DFT (LDA) predicts that monoclinic Ni<sub>3</sub>In<sub>2</sub>Sb<sub>2</sub> in Cm has a density of electronic states g(E) within roughly 0.2 eV on either side of the Fermi level of 0.471 states/eV per atom.

revPBE predicts that the orthorhombic TiTaSiGe(1 0 0) surface in Pmn2<sub>1</sub> (t<sub>film</sub> = 5.2 Å) has a density of electronic states g(E) within roughly 0.2 eV on either side of the Fermi level of 0.901 states/eV per atom.

DFT-r2SCAN predicts that the (101) surface of CuO in P42/mmc (15.1 Å film) has a density of electronic states g(E) within roughly 0.2 eV on either side of the Fermi level of 0.568 states/eV per atom.

PBE+D3(BJ) predicts that trigonal Pt<sub>3</sub>Se<sub>4</sub>Te<sub>2</sub> in P3m1 has a density of electronic states g(E) within roughly 0.2 eV on either side of the Fermi level of 0.320 states/eV per atom.

DFT-r2SCAN gives the (010) surface of WMoGeSi3 in Amm2 (4.6 Å film) a density of electronic states g(E) within roughly 0.2 eV on either side of the Fermi level of 0.570 states/eV per atom.

DFT-PBE gives tetragonal Zr<sub>2</sub>TiN<sub>3</sub> in I4/mmm a density of electronic states g(E) within roughly 0.2 eV on either side of the Fermi level of 0.377 states/eV per atom.

RPBE gives the rock-salt indium nitride(0 0 1) surface (t<sub>film</sub> = 7.1 Å) (remark: doubtful) a density of electronic states g(E) within roughly 0.2 eV on either side of the Fermi level of 0.172 states/eV per atom.

DFT-PBEsol predicts that LaPd2Sb2 in P4/nmm has a density of electronic states g(E) within roughly 0.2 eV on either side of the Fermi level of 0.367 states/eV per atom.

DFT (LDA) gives the hexagonal PtAu(11-20) surface in P-6m2 (t<sub>film</sub> = 9.7 Å) (remark: doubtful) a density of electronic states g(E) within roughly 0.2 eV on either side of the Fermi level of 0.622 states/eV per atom.

DFT-PBE predicts that the (0001) surface of W3Mo in R-3m (5.5 Å film) has a density of electronic states g(E) within roughly 0.2 eV on either side of the Fermi level of 0.985 states/eV per atom.

DFT-r2SCAN predicts that the monoclinic W<sub>6</sub>C<sub>5</sub>(1 1 0) surface in C2/m (t<sub>film</sub> = 13.1 Å) has a density of electronic states g(E) within roughly 0.2 eV on either side of the Fermi level of 0.358 states/eV per atom.

DFT-PBEsol gives the monoclinic TiMo(0 0 1) surface in P2<sub>1</sub>/m (t<sub>film</sub> = 5.1 Å) a density of electronic states g(E) within roughly 0.2 eV on either side of the Fermi level of 1.841 states/eV per atom.

DFT-PBEsol gives the alpha-titanium(0001) surface in P6<sub>3</sub>/mmc (t<sub>film</sub> = 11.6 Å) a density of electronic states g(E) within roughly 0.2 eV on either side of the Fermi level of 1.441 states/eV per atom.

DFT (LDA) gives a slab cut parallel to the (11-20) plane of TlPb (approximately 10 Å thick, {110} in cubic notation, with cadmium replacing the outermost lead) a density of electronic states g(E) within roughly 0.2 eV on either side of the Fermi level of 0.593 states/eV per atom.

DFT-r2SCAN predicts that rhombohedral RuPdSi<sub>4</sub> in R-3m has a density of electronic states g(E) within roughly 0.2 eV on either side of the Fermi level of 0.342 states/eV per atom.

DFT (LDA) gives the hcp lead(10-10) surface in P6<sub>3</sub>/mmc (t<sub>film</sub> = 12.0 Å) a density of electronic states g(E) within roughly 0.2 eV on either side of the Fermi level of 0.547 states/eV per atom.

DFT-PBEsol gives the (11-20) surface of MnCoS2 in R-3m (5.3 Å film) a density of electronic states g(E) within roughly 0.2 eV on either side of the Fermi level of 0.725 states/eV per atom, a spin polarisation near the Fermi level of -51.54 % and a max. atomic spin moment m<sub>s</sub> of 3.939 μB.

DFT-PBEsol gives L21 FeCo<sub>2</sub>Ge (remark: doubtful) a density of electronic states g(E) within roughly 0.2 eV on either side of the Fermi level of 0.889 states/eV per atom and a spin polarisation near the Fermi level of -56.70 %.

DFT-PBE gives the (110) surface of TiWSi4 in F222 (6.1 Å film) a density of electronic states g(E) within roughly 0.2 eV on either side of the Fermi level of 0.608 states/eV per atom.

DFT-PBE gives a (001) film of ScAg2 (about 14 Å thick) a density of electronic states g(E) within roughly 0.2 eV on either side of the Fermi level of 0.721 states/eV per atom.

RPBE predicts that tetragonal RuCoSi<sub>2</sub> in P4/mmm has a density of electronic states g(E) within roughly 0.2 eV on either side of the Fermi level of 0.469 states/eV per atom.

LDA (VWN) gives the (0 0 1) surface plane of osbornite (titanium nitride) (t<sub>film</sub> = 8.5 Å) a density of electronic states g(E) within roughly 0.2 eV on either side of the Fermi level of 0.537 states/eV per atom.

DFT-r2SCAN gives the monoclinic KNiS<sub>2</sub>(0 0 1) surface in C2/c (t<sub>film</sub> = 10.2 Å) a density of electronic states g(E) within roughly 0.2 eV on either side of the Fermi level of 0.734 states/eV per atom.

DFT (LDA) predicts that rock-salt CdTe in Fm-3m has a density of electronic states g(E) within roughly 0.2 eV on either side of the Fermi level of 0.478 states/eV per atom and a ⟨v<sub>F</sub>⟩ of 5.617 10⁵ m/s.